Simulation summary

H$_2$O* + I* -> HI* + OH* on Al/Cu-terminated θ CuAl$_2$ (101) was studied in r2SCAN+rVV10//rev-vdW-DF2 (remark: the same calculation in rev-vdW-DF2 missed its lab check), where its activation energy relative to the separately adsorbed reactants equals 0.98 eV.
Within LAK with a full core hole on r2SCAN geometries, the mean spectrum of 8 random O atoms in amorphous ternary oxide containing indium and gallium in a mole ratio of 3 to 1 (defect-free, melt-quenched sample 5, broadened by 1 eV, energy scale aligned to the experimental peak of ZnO) (remark: such values missed their lab check; a learned potential made the glass) is found to have a rising-edge energy at 0.25 Mb in the O K-edge absorption spectrum of 531.75 eV, an E$_{centroid}$ (O K-edge XAS, 528–548 eV) of 538.33 eV, an E$_{peak}$ (O K-edge XAS, peak 1 of 2) of 533.8 eV and an energy of the 2nd of 2 maxima in the oxygen K-edge X-ray absorption spectrum of 536.7 eV.